1. Zn₂Be₂NaP₃ [R3m], 67% unlike-species pairs, R3m ordering: PBE0-1/3 (remark: doubtful: it includes the strain energy of another functional's geometry) E − E(R3̄m order, 67% unlike pairs) -35.14 meV atom⁻¹